Computed values

When ScZrRh2 [Fm-3m] is calculated with TM, the electronic DOS in a window of about ±0.2 eV centered on the Fermi energy is 0.808 states/eV per atom and the ⟨vF⟩ is 4.136 10⁵ m/s. When ZnPtPd2 [P4/mmm, No. 123] is calculated with HSE03, the calculated energy gap is 0.00 eV. We ran OFR2 on Au [Fm-3m] (+3% uniaxial strain along [001]) and found that its ab-plane ρ × λ is 8.465 10⁻¹⁶ Ω m², its ρ0λ along c is 8.339 10⁻¹⁶ Ω m² and its σ (uniaxial, tension positive) is 1.326 GPa. When CoMo [Pm-3m, No. 221] is calculated with DFT-PBEsol (remark: not the ground state), the net magnetic moment μ is 0.93 μ_B/atom. We ran DFT-PBEsol on SnZn4Se5 [Imm2] and found that its E_form is -0.52 eV/atom. When Ag2CdSnSe4 [I-42m] (+4.5% biaxial strain in the (110) plane) is calculated with GAM, the mean atomic volume is 32.7 Å3/atom. When NaAu3SnTe4 [P-43m, No. 215] is calculated with SevenNet-l3i5 (machine-learned potential), the lowest optical-branch frequency at the BZ center (negative for an imaginary mode) is -43.76 cm^-1. When BeHg2Zn2Te5 [R3m, No. 160] is calculated with PET-OMat-S (machine-learned potential), the C44 is 17.57 GPa, the νH is 0.300, the aggregate compressional wave velocity VP is 3.178 km/s, the transverse sound velocity vt of the polycrystalline aggregate is 1.698 km/s and the Debye temperature from elastic wave velocities is 179.8 K. We ran DFT-PBEsol on NbAg2Cu [P4/mmm, No. 123] (remark: without LO-TO splitting) and found that its highest-frequency Γ mode without LO–TO splitting is 204 cm^-1. We ran HSEsol on BaAuZn2Si [I4mm, No. 107] and found that its calculated energy gap is 0.00 eV. We ran PET-MAD-S 1.6 (machine-learned potential) on Ba4Mg4Cu3Ag [I4mm, No. 107] and found that its E_form is -0.09 eV/atom. When Zr2VN3 [Immm, No. 71] is calculated with MACE-MPA-0 (machine-learned potential), the mean atomic volume is 11.3 Å3/atom. When RbAgO2 [Pmmm, No. 47] is calculated with DFT-HSE06 (remark: without LO-TO splitting), the highest-frequency Γ mode without LO–TO splitting is 590 cm^-1. When silver is calculated with DFT-PBEsol, the electron-phonon coupling strength λ is 0.123 and the electronic MFP λe (T = 300 K) is 52.97 nm. Experimentally, it has an electron–phonon coupling constant of 0.11 (tunnelling). When ordered Si1.5Ge0.5N2O [P1, No. 1] is calculated with r2SCAN+D3(BJ), the mean high-frequency relative permittivity is 3.344 and the isotropically averaged refractive index n(λ → ∞) is 1.829. When YSeCl [F-43m, No. 216] is calculated with DFT-HSE06, the mean atomic volume is 25.5 Å3/atom. When SnZn3Se3Te [R3m, No. 160] is calculated with DFT-r2SCAN, the mass density is 5.140 g cm⁻³, the mean distance to the closest neighbouring atom is 2.535 Å, the cell length a is 4.095 Å, the lattice parameter c is 45.34 Å and the mean distance d_avg of the 4 nearest atoms from the Sn site is 3.009 Å. When CsSnAlF6 [P1] is calculated with DFT-PBEsol, the cell length a is 5.517 Å, the length of lattice vector b is 5.574 Å, the lattice parameter c is 5.850 Å, the mass density is 4.115 g cm⁻³ and the mean distance to the closest neighbouring atom is 1.992 Å. When Ba2CaB2Se4S2 [P-1, No. 2] is calculated with DFT-r2SCAN, the E_form is -1.46 eV/atom. We ran PET-MAD-S 1.6 (machine-learned potential) on SnHfF6 [Fm-3m, No. 225] and found that its Hill-averaged shear modulus GH is 11.43 GPa, its modulus of elasticity (Hill average) is 32.41 GPa, its C11 is 129.1 GPa, its C12 is 33.32 GPa, its C44 is 1.66 GPa and its νH is 0.417. We ran rMS-RPBEl on InRuIrSn [Imm2, No. 44] and found that its electronic DOS in a window of about ±0.4 eV centered on the Fermi energy is 0.564 states/eV per atom. When K2TlAsCl6 [R3, No. 146] (+1.6% biaxial strain in the (11-20) plane, other dimensions held) is calculated with DFT-HSE06, the mean distance to the closest neighbouring atom is 2.688 Å, the shortest As–neighbor distance in the first coordination shell is 2.412 Å and the maximum first-shell bond length around arsenic is 2.636 Å. We ran MACE-MPA-0 (machine-learned potential) on FeRh2In [P4/mmm, No. 123] and found that its C44 is 89.46 GPa and its νH is 0.335. We ran DFT-r2SCAN on VNi5 [Cmmm, No. 65] (remark: without LO-TO splitting) and found that its highest-frequency Γ mode without LO–TO splitting is 288 cm^-1. When HfCu [P4/nmm, No. 129] is calculated with MACE-MPA-0 (machine-learned potential), the E_form is -0.17 eV/atom. We ran LC-ωPBE on chalcopyrite copper aluminum diselenide [I-42d, No. 122] (+1.5% uniaxial strain along [110]) (remark: without LO-TO splitting) and found that its highest-frequency Γ mode without LO–TO splitting is 389 cm^-1. We ran DFT-r2SCAN on GaBP2 [P-4m2, No. 115] (+0.8% uniaxial strain along [100]) and found that its mean atomic volume is 15.7 Å3/atom. We ran DFT-HSE06 on LaRuBiO6 [P312] and found that its maximum site-projected spin moment is 1.590 μ_B. When Mg2Y3Al [P-3m1, No. 164] (on the lattice of Mg2Y3In) is calculated with DFT-r2SCAN, the electronic DOS in a window of about ±0.2 eV centered on the Fermi energy is 0.873 states/eV per atom, the Drude ħω_p (rms average over x, y and z) is 3.183 eV, the ħω_p,ab is 3.200 eV, the c-axis Drude plasma frequency is 3.149 eV, the direction-averaged ρλ is 18.50 10⁻¹⁶ Ω m² and the ab-plane ρ × λ is 18.66 10⁻¹⁶ Ω m². We ran DFT-r2SCAN on Nb3Cu2AuZn6 [Cmmm, No. 65] and found that its E_form is -0.14 eV/atom. When Ti2IrSi3 [P4/mmm, No. 123] (on the lattice of Ru2IrSi3) is calculated with DFT-HSE06, the electronic DOS in a window of about ±0.2 eV centered on the Fermi energy is 0.666 states/eV per atom. When ordered ScOI0.25Br0.75 [Cm, No. 8] is calculated with rVV10 (remark: doubtful: the cell and its end members may not have kept one structure), the enthalpy of mixing ΔH_mix from the C2/m end members ScOI and ScOBr is 8.716 meV per atom.